Simulation summary

At the transition-state theory on optB88-vdW//r²SCAN+rVV10 (no better than guessing on published processes) level, the initial uptake of RuO4 after the inhibitor 1,2,4-triazole (100 Pa; a layer with a one-molecule gap in each cell wherever it stays) on bare Ru(0001) versus methylated amorphous SiO2 (a model of SiOCH), with 2.8 Si-CH3 and 1.4 OH per nm² (precursor at 10 Pa) (remark: r2SCAN+rVV10 missed its lab check on sticking probabilities; first steps on ideal surfaces, not a film's selectivity; one patch of a glass that a learned potential made; the slab may have a lower form; this approach missed its lab check on selectivity; uptake on Ru(0001) may be too high; uptake on SiOCH may be too low) shows a lg of the substrate-to-substrate uptake rate ratio, Ru(0001) divided by SiOCH, T = 150 °C of 12.0, a lg of the substrate-to-substrate uptake rate ratio, Ru(0001) divided by SiOCH, T = 250 °C of 10.5 and a lg of the substrate-to-substrate uptake rate ratio, Ru(0001) divided by SiOCH, T = 350 °C of 9.5.